r²SCAN gives the (131) surface of Zr5TaC6 in C2/m a surface energy of 1.65 J/m².

r²SCAN predicts that half-Heusler TiPdSn has a density of 7.72 g/cm³, an energy above competing phases of -104 meV/atom and a cohesive energy of 4.65 eV/atom.

linear response in r2SCAN predicts that Sc6Sb5S in C2/m, monoclinic has an electron-phonon coupling λ of 0.16.

r2SCAN's bands fitted to HSE06's (with spin-orbit coupling) gives Ba2ZnS3 in Pnma, orthorhombic a band gap of the bands used, in HSE06 with spin-orbit coupling of 2.88 eV.

r²SCAN predicts that Mg3Nb6O11 in P-3m1, trigonal has an electronic permittivity by r2SCAN of 6.83.

r2SCAN with the gap of HSE06, with independent particles predicts that gamma-TeO2 has a film's extinction coefficient k at 532 nm of 0.00 and a film's refractive index n at 532 nm of 2.14.

r2SCAN+rVV10 predicts that Cs2MgSnTe4 in I-42m, tetragonal has a bulk modulus of 19 GPa.

r2SCAN+rVV10 predicts that Tb3AlS6 in Cmc21, orthorhombic has a formation energy of -2.16 eV per atom.